MACE-MPA-0 (machine-learned potential) run on ordered Mg₀.₂₅Hg₀.₇₅O [P4̄3m, #215] (remark: doubtful: the cell is unstable against strain in DFT) finished: bulk modulus = 91 GPa
r2SCAN run on MgGeO₃ [C2/m, #12] finished: bulk modulus = 135 GPa [experiment: MgGeO3 (ilmenite, R-3): bulk modulus 195 GPa (powder, isothermal, diamond anvil cell XRD)]
PET-MAD-S 1.6+D3(BJ) (machine-learned potential) run on Na₃HCl₂ [P3̄m1, #164] finished: bulk modulus = 24 GPa
PET-MAD-S 1.6 (machine-learned potential) run on BeZn2CdTe4 [Pm] finished: bulk modulus = 47 GPa